Relaxed structures from a DFT study of interstitial Ti at the perfect 60° dislocation in Si (Fd-3m)

They can include metastable forms and reference structures, such as a clean host or a free molecule. Learned potentials proposed many of the starting structures, and made any amorphous part.

The defect in the dipole's cell (Si576Ti, charge +1, net moment 1 μB), relaxed in r2SCAN:
577
Lattice="18.2425 -18.9558 -1.0481 21.6862 18.9558 0.6063 0 0 15.3992" pbc="T T T"
Si 23.823 -0.404 -0.184
Si 25.963 0.441 -0.197
Si 17.626 -2.76 -0.061
Si 19.82 -16.195 0.004
Si 22.108 -15.4 0.019
Si 22.259 -5.925 0.049
Si 15.476 -3.595 0.007
Si 22.103 -3.56 -0.034
Si 24.312 -2.741 -0.014
Si 15.491 -15.426 0.064
Si 15.643 -13.076 0.134
Si 22.275 -13.032 0.07
Si 24.549 -12.271 0.111
Si 17.848 -12.244 0.087
Si 17.892 -9.885 0.106
Si 24.593 -9.877 0.108
Si 20.103 -9.082 0.081
Si 13.499 -6.83 0.145
Si 20.047 -6.72 0.05
Si 26.838 -6.653 0.122
Si 15.64 -5.947 0.087
Si 29.088 -3.312 0.14
Si 11.296 -3.178 0.143
Si 13.541 -9.148 0.174
Si 26.849 -9.079 0.167
Si 29.09 -5.766 0.186
Si 11.345 -9.886 0.338
Si 10.891 -0.93 0.331
Si 31.527 -2.646 0.353
Si 9.124 -6.141 0.485
Si 38.807 -0.424 0.521
Si 32.227 -0.339 0.46
Si 34.493 0.404 0.549
Si 6.91 -6.782 0.606
Si 9.141 -3.856 0.589
Si 34.961 2.735 0.712
Si 4.985 -2.747 0.756
Si 30.806 3.833 0.892
Si 33.032 6.761 0.874
Si 5.432 -0.412 0.97
Si 7.708 0.308 1.039
Si 1.153 0.417 0.975
Si 30.818 6.12 0.998
Si 8.401 2.617 1.134
Si 28.594 9.868 1.145
Si 29.049 0.908 1.152
Si 28.648 3.158 1.329
Si 10.842 3.286 1.342
Si 10.841 5.739 1.296
Si 26.435 6.819 1.335
Si 13.084 9.054 1.315
Si 26.395 9.138 1.306
Si 24.296 13.071 1.348
Si 17.676 5.91 1.433
Si 24.294 5.936 1.395
Si 13.094 6.629 1.36
Si 19.887 6.708 1.431
Si 19.834 9.072 1.401
Si 15.34 9.857 1.373
Si 22.044 9.879 1.376
Si 22.09 12.24 1.395
Si 15.383 12.253 1.37
Si 17.659 13.011 1.413
Si 24.45 15.422 1.418
Si 15.623 2.723 1.495
Si 22.31 2.747 1.542
Si 17.831 3.545 1.515
Si 24.459 3.583 1.475
Si 17.825 15.378 1.465
Si 20.11 16.189 1.473
Si 13.975 -0.458 1.674
Si 20.539 -0.413 1.725
Si 16.114 0.387 1.662
Si 22.715 0.405 1.732
Si 27.184 -0.298 1.751
Si 18.763 -15.394 1.944
Si 18.755 -3.567 1.88
Si 25.539 -3.501 1.943
Si 14.375 -2.808 1.926
Si 20.939 -2.76 1.868
Si 16.529 -16.234 1.968
Si 18.933 -13.034 2.001
Si 21.171 -12.235 1.996
Si 21.22 -9.868 2.006
Si 16.797 -9.093 2.036
Si 23.458 -9.081 2.022
Si 16.737 -6.741 2.011
Si 23.417 -6.701 1.985
Si 18.921 -5.926 1.967
Si 25.651 -5.886 2.023
Si 12.362 -3.907 2.046
Si 27.78 -2.613 1.999
Si 14.581 -12.258 2.066
Si 14.614 -9.922 2.094
Si 27.972 -9.926 2.111
Si 30.224 -6.626 2.136
Si 12.434 -6.189 2.122
Si 32.512 -5.889 2.246
Si 10.24 -9.169 2.303
Si 32.631 -3.504 2.285
Si 34.977 -2.769 2.348
Si 31.169 0.707 2.279
Si 10.23 -6.867 2.366
Si 35.508 -0.442 2.448
Si 8.121 -2.951 2.548
Si 37.773 0.386 2.459
Si 5.861 -5.963 2.553
Si 5.934 -3.636 2.649
Si 33.962 3.614 2.652
Si 10.845 -0.898 2.776
Si 31.762 2.93 2.76
Si 34.063 5.943 2.772
Si 2.187 -0.395 2.903
Si 4.477 0.406 2.939
Si 8.567 -0.671 2.959
Si 4.95 2.744 2.993
Si 29.723 6.821 2.975
Si 29.701 9.125 3.035
Si 7.298 3.464 3.059
Si 7.42 5.854 3.093
Si 27.553 6.05 3.237
Si 9.708 6.595 3.197
Si 11.96 9.896 3.221
Si 25.304 9.939 3.223
Si 12.15 2.622 3.322
Si 14.286 5.873 3.306
Si 16.52 6.69 3.345
Si 23.188 6.728 3.317
Si 16.478 9.07 3.309
Si 23.133 9.084 3.294
Si 18.717 9.856 3.326
Si 18.768 12.225 3.338
Si 25.339 12.265 3.258
Si 21.007 13.031 3.332
Si 25.563 2.796 3.414
Si 14.397 3.491 3.384
Si 21.176 3.558 3.446
Si 27.65 3.725 3.358
Si 21.005 5.916 3.362
Si 21.18 15.393 3.392
Si 23.426 16.223 3.373
Si 12.69 0.304 3.502
Si 18.993 2.746 3.461
Si 17.222 -0.424 3.63
Si 19.386 0.4 3.622
Si 23.923 -0.393 3.68
Si 26.089 0.485 3.676
Si 22.107 -3.554 3.814
Si 17.634 -2.766 3.795
Si 24.322 -2.74 3.837
Si 19.822 -16.192 3.861
Si 15.476 -15.425 3.901
Si 22.105 -15.393 3.872
Si 22.273 -13.027 3.919
Si 17.847 -12.245 3.934
Si 20.103 -9.081 3.929
Si 20.049 -6.717 3.896
Si 15.64 -5.954 3.941
Si 22.262 -5.921 3.896
Si 15.487 -3.6 3.851
Si 11.218 -2.999 3.856
Si 15.638 -13.072 3.969
Si 24.546 -12.267 3.958
Si 17.891 -9.885 3.953
Si 24.592 -9.875 3.956
Si 26.847 -9.08 4.015
Si 13.512 -6.869 4.049
Si 26.834 -6.655 3.97
Si 29.084 -5.77 4.031
Si 29.072 -3.32 3.98
Si 13.546 -9.18 4.052
Si 11.343 -9.907 4.197
Si 31.494 -2.651 4.193
Si 32.056 -0.317 4.221
Si 9.135 -6.099 4.317
Si 34.391 0.414 4.314
Si 6.921 -6.759 4.444
Si 9.133 -3.8 4.41
Si 38.801 -0.426 4.374
Si 34.938 2.731 4.537
Si 5.011 -2.748 4.622
Si 33.024 6.739 4.736
Si 1.131 0.423 4.823
Si 30.822 3.778 4.771
Si 5.536 -0.424 4.859
Si 30.811 6.078 4.863
Si 7.88 0.288 4.976
Si 8.434 2.624 4.992
Si 28.6 9.888 4.982
Si 10.847 5.744 5.15
Si 26.421 6.865 5.121
Si 26.391 9.174 5.123
Si 10.858 3.295 5.199
Si 24.296 5.944 5.236
Si 13.098 6.631 5.21
Si 13.086 9.056 5.166
Si 15.341 9.856 5.227
Si 22.045 9.878 5.227
Si 22.092 12.24 5.248
Si 15.385 12.25 5.228
Si 24.303 13.065 5.21
Si 15.612 2.723 5.342
Si 28.729 2.99 5.308
Si 24.451 3.589 5.325
Si 17.673 5.906 5.283
Si 19.886 6.704 5.284
Si 19.834 9.069 5.252
Si 17.658 13.011 5.266
Si 17.825 15.378 5.316
Si 24.467 15.42 5.282
Si 20.107 16.188 5.33
Si 22.304 2.754 5.383
Si 17.828 3.538 5.365
Si 13.844 -0.503 5.497
Si 16.011 0.375 5.497
Si 22.715 0.411 5.548
Si 20.551 -0.414 5.557
Si 18.76 -3.569 5.733
Si 20.942 -2.76 5.718
Si 27.241 -0.329 5.668
Si 16.51 -16.215 5.82
Si 18.755 -15.388 5.796
Si 21.171 -12.234 5.848
Si 23.414 -6.705 5.836
Si 18.93 -5.927 5.817
Si 12.29 -3.737 5.809
Si 25.535 -3.512 5.795
Si 14.377 -2.811 5.763
Si 18.931 -13.03 5.852
Si 14.603 -12.273 5.921
Si 21.218 -9.867 5.856
Si 16.803 -9.091 5.886
Si 23.457 -9.084 5.873
Si 16.746 -6.737 5.861
Si 12.385 -6.062 5.937
Si 25.648 -5.895 5.875
Si 27.781 -2.647 5.858
Si 14.632 -9.946 5.953
Si 27.971 -9.923 5.96
Si 30.219 -6.625 5.984
Si 10.238 -9.143 6.14
Si 32.503 -5.879 6.095
Si 32.612 -3.485 6.137
Si 10.22 -6.84 6.205
Si 34.959 -2.779 6.197
Si 35.477 -0.449 6.201
Si 37.755 0.405 6.299
Si 31.386 0.637 6.252
Si 5.879 -5.96 6.406
Si 8.183 -2.953 6.42
Si 29.094 0.882 6.36
Si 5.979 -3.629 6.512
Si 34.017 3.603 6.514
Si 31.832 2.917 6.634
Si 34.089 5.934 6.624
Si 2.173 -0.393 6.728
Si 4.441 0.418 6.746
Si 4.957 2.748 6.834
Si 29.707 6.847 6.809
Si 8.768 -0.729 6.916
Si 7.302 3.478 6.899
Si 7.42 5.864 6.937
Si 29.701 9.149 6.876
Si 27.497 6.185 7.046
Si 9.708 6.6 7.045
Si 27.57 3.905 7.111
Si 23.14 9.085 7.144
Si 11.959 9.898 7.07
Si 25.324 9.912 7.084
Si 25.358 12.249 7.114
Si 12.152 2.59 7.18
Si 14.393 3.48 7.237
Si 14.282 5.864 7.157
Si 21.015 5.914 7.213
Si 16.516 6.681 7.195
Si 23.198 6.732 7.167
Si 16.477 9.061 7.159
Si 18.715 9.852 7.175
Si 18.766 12.219 7.187
Si 21.003 13.026 7.182
Si 21.175 15.387 7.242
Si 23.413 16.226 7.215
Si 18.997 2.746 7.311
Si 25.563 2.795 7.251
Si 21.182 3.554 7.299
Si 17.221 -0.419 7.445
Si 12.752 0.277 7.425
Si 23.822 -0.402 7.515
Si 19.398 0.4 7.453
Si 25.962 0.444 7.498
Si 17.626 -2.76 7.638
Si 19.836 -16.193 7.702
Si 22.118 -15.397 7.718
Si 20.05 -6.715 7.749
Si 22.261 -5.921 7.748
Si 15.476 -3.595 7.706
Si 22.104 -3.557 7.665
Si 24.312 -2.739 7.684
Si 15.526 -15.393 7.791
Si 15.656 -13.052 7.836
Si 22.279 -13.03 7.769
Si 24.551 -12.271 7.81
Si 17.86 -12.228 7.79
Si 17.897 -9.874 7.806
Si 24.592 -9.878 7.807
Si 20.108 -9.075 7.781
Si 13.498 -6.828 7.843
Si 26.833 -6.659 7.821
Si 15.64 -5.947 7.785
Si 29.074 -3.33 7.842
Si 11.296 -3.18 7.842
Si 13.541 -9.146 7.87
Si 26.846 -9.083 7.867
Si 29.082 -5.779 7.886
Si 11.341 -9.874 8.037
Si 10.891 -0.931 8.03
Si 31.5 -2.664 8.079
Si 9.125 -6.143 8.18
Si 32.194 -0.368 8.194
Si 38.808 -0.425 8.209
Si 34.562 0.357 8.174
Si 6.91 -6.783 8.303
Si 9.141 -3.857 8.287
Si 35.012 2.771 8.41
Si 4.986 -2.747 8.455
Si 30.796 3.845 8.572
Si 33.019 6.773 8.553
Si 5.434 -0.412 8.668
Si 7.709 0.308 8.737
Si 1.154 0.421 8.67
Si 30.806 6.133 8.699
Si 28.979 0.954 8.784
Si 8.401 2.616 8.832
Si 28.595 9.867 8.838
Si 28.628 3.201 9.028
Si 10.842 3.285 9.041
Si 10.84 5.738 8.995
Si 26.436 6.818 9.031
Si 13.083 9.051 9.014
Si 26.395 9.137 9.005
Si 24.297 13.068 9.048
Si 17.676 5.909 9.132
Si 24.294 5.937 9.092
Si 13.093 6.627 9.059
Si 19.887 6.707 9.13
Si 19.834 9.07 9.1
Si 15.338 9.85 9.073
Si 22.045 9.877 9.075
Si 15.38 12.243 9.071
Si 22.091 12.237 9.095
Si 17.654 13.008 9.112
Si 24.452 15.42 9.118
Si 15.623 2.723 9.194
Si 22.311 2.747 9.241
Si 17.831 3.544 9.214
Si 24.461 3.585 9.171
Si 17.823 15.375 9.163
Si 20.106 16.19 9.178
Si 13.975 -0.458 9.373
Si 20.54 -0.413 9.426
Si 16.114 0.387 9.362
Si 22.718 0.406 9.434
Si 27.174 -0.302 9.453
Si 18.793 -15.379 9.642
Si 18.754 -3.566 9.58
Si 25.536 -3.5 9.643
Si 14.375 -2.808 9.626
Si 20.939 -2.76 9.568
Si 16.575 -16.223 9.669
Si 18.947 -13.021 9.7
Si 21.182 -12.227 9.695
Si 21.225 -9.861 9.705
Si 16.798 -9.091 9.736
Si 23.461 -9.077 9.722
Si 16.736 -6.738 9.711
Si 23.418 -6.698 9.685
Si 18.922 -5.925 9.667
Si 25.651 -5.886 9.723
Si 12.362 -3.906 9.746
Si 27.777 -2.617 9.7
Si 14.586 -12.249 9.769
Si 14.608 -9.911 9.796
Si 27.968 -9.932 9.811
Si 30.213 -6.641 9.836
Si 12.434 -6.188 9.822
Si 32.502 -5.912 9.944
Si 10.235 -9.164 10.003
Si 32.619 -3.536 9.985
Si 34.957 -2.796 10.043
Si 31.002 0.651 10.015
Si 10.228 -6.862 10.065
Si 35.602 -0.503 10.144
Si 8.122 -2.952 10.246
Si 37.812 0.402 10.153
Ti 33.516 1.219 10.184
Si 5.861 -5.964 10.251
Si 5.935 -3.637 10.348
Si 33.982 3.706 10.337
Si 10.845 -0.899 10.475
Si 31.677 2.979 10.492
Si 34.034 6.025 10.486
Si 2.189 -0.395 10.598
Si 4.478 0.406 10.636
Si 8.567 -0.671 10.658
Si 4.955 2.743 10.693
Si 29.712 6.831 10.675
Si 29.695 9.134 10.735
Si 7.301 3.462 10.759
Si 7.419 5.852 10.792
Si 27.546 6.054 10.941
Si 9.707 6.591 10.897
Si 11.955 9.886 10.92
Si 25.306 9.936 10.924
Si 12.149 2.621 11.021
Si 14.285 5.872 11.005
Si 16.52 6.686 11.044
Si 23.189 6.728 11.017
Si 16.479 9.066 11.008
Si 23.134 9.082 10.993
Si 18.717 9.855 11.025
Si 18.767 12.223 11.035
Si 25.341 12.262 10.958
Si 21.006 13.028 11.03
Si 25.559 2.798 11.115
Si 14.397 3.49 11.084
Si 21.176 3.557 11.146
Si 27.645 3.729 11.073
Si 21.006 5.915 11.062
Si 21.182 15.389 11.089
Si 23.426 16.223 11.071
Si 12.69 0.303 11.202
Si 18.994 2.747 11.16
Si 17.222 -0.423 11.329
Si 19.386 0.4 11.322
Si 23.927 -0.39 11.382
Si 26.094 0.49 11.384
Si 22.107 -3.552 11.515
Si 17.634 -2.765 11.495
Si 24.322 -2.738 11.539
Si 19.834 -16.189 11.56
Si 15.499 -15.393 11.569
Si 22.113 -15.39 11.572
Si 22.277 -13.026 11.62
Si 17.859 -12.231 11.63
Si 20.108 -9.075 11.628
Si 20.051 -6.712 11.596
Si 15.64 -5.952 11.642
Si 22.264 -5.918 11.597
Si 15.487 -3.599 11.552
Si 11.218 -2.999 11.556
Si 15.652 -13.05 11.67
Si 24.548 -12.268 11.658
Si 17.896 -9.875 11.653
Si 24.59 -9.877 11.656
Si 26.844 -9.086 11.715
Si 26.828 -6.664 11.67
Si 29.073 -5.787 11.731
Si 29.059 -3.343 11.676
Si 13.545 -9.175 11.757
Si 13.511 -6.865 11.75
Si 11.336 -9.885 11.903
Si 31.463 -2.677 11.866
Si 32.005 -0.359 11.9
Si 9.134 -6.098 12.019
Si 6.92 -6.756 12.145
Si 9.133 -3.799 12.111
Si 38.817 -0.433 12.068
Si 34.539 0.354 12.145
Si 34.982 2.735 12.223
Si 5.011 -2.748 12.321
Si 1.14 0.428 12.518
Si 30.793 3.808 12.515
Si 33.002 6.762 12.468
Si 5.534 -0.424 12.558
Si 30.79 6.106 12.573
Si 7.879 0.287 12.675
Si 8.434 2.623 12.693
Si 28.597 9.892 12.685
Si 26.422 6.861 12.832
Si 26.391 9.171 12.827
Si 10.857 3.293 12.9
Si 10.846 5.742 12.85
Si 24.295 5.944 12.938
Si 13.096 6.628 12.911
Si 13.084 9.051 12.866
Si 15.34 9.849 12.926
Si 22.045 9.877 12.926
Si 15.382 12.239 12.925
Si 22.093 12.239 12.946
Si 24.303 13.065 12.909
Si 15.612 2.723 13.042
Si 28.71 2.974 13.025
Si 24.448 3.589 13.028
Si 17.673 5.905 12.984
Si 19.886 6.704 12.983
Si 19.834 9.069 12.951
Si 17.654 13.004 12.963
Si 17.825 15.37 13.009
Si 24.468 15.42 12.98
Si 20.105 16.185 13.02
Si 22.302 2.753 13.084
Si 17.828 3.539 13.065
Si 13.843 -0.503 13.196
Si 16.01 0.376 13.197
Si 22.715 0.41 13.25
Si 20.551 -0.414 13.257
Si 18.759 -3.569 13.433
Si 20.942 -2.76 13.419
Si 27.253 -0.322 13.376
Si 16.503 -16.216 13.499
Si 18.751 -15.39 13.486
Si 18.93 -13.031 13.55
Si 21.17 -12.235 13.546
Si 23.414 -6.704 13.536
Si 18.93 -5.927 13.518
Si 12.29 -3.736 13.51
Si 25.536 -3.511 13.496
Si 14.377 -2.81 13.464
Si 14.602 -12.272 13.622
Si 21.218 -9.868 13.556
Si 16.804 -9.091 13.587
Si 23.456 -9.084 13.573
Si 16.746 -6.737 13.562
Si 12.385 -6.06 13.64
Si 25.648 -5.894 13.575
Si 27.784 -2.645 13.557
Si 14.632 -9.946 13.656
Si 27.971 -9.923 13.66
Si 30.218 -6.626 13.684
Si 32.504 -5.881 13.787
Si 32.612 -3.488 13.814
Si 10.236 -9.138 13.852
Si 10.219 -6.836 13.908
Si 34.964 -2.789 13.887
Si 31.388 0.633 13.926
Si 37.782 0.397 13.991
Si 5.878 -5.959 14.108
Si 8.183 -2.953 14.121
Si 35.527 -0.473 14.053
Si 29.105 0.873 14.103
Si 5.978 -3.628 14.212
Si 34.018 3.602 14.201
Si 31.834 2.913 14.336
Si 34.088 5.934 14.327
Si 2.171 -0.392 14.428
Si 4.44 0.418 14.447
Si 4.956 2.748 14.536
Si 29.701 6.857 14.527
Si 8.767 -0.728 14.616
Si 7.302 3.478 14.601
Si 7.419 5.864 14.638
Si 29.698 9.156 14.58
Si 9.708 6.6 14.746
Si 27.57 3.889 14.833
Si 27.499 6.172 14.757
Si 23.139 9.086 14.845
Si 11.959 9.897 14.77
Si 25.323 9.914 14.786
Si 25.358 12.251 14.814
Si 12.152 2.59 14.88
Si 14.393 3.48 14.937
Si 14.282 5.864 14.858
Si 21.014 5.915 14.913
Si 16.516 6.682 14.896
Si 23.198 6.732 14.869
Si 16.477 9.061 14.859
Si 18.714 9.852 14.875
Si 18.765 12.22 14.885
Si 21.003 13.026 14.879
Si 21.174 15.387 14.935
Si 23.412 16.227 14.912
Si 18.997 2.747 15.011
Si 25.557 2.791 14.954
Si 21.181 3.555 15
Si 17.22 -0.419 15.145
Si 12.752 0.277 15.125
Si 19.397 0.4 15.152
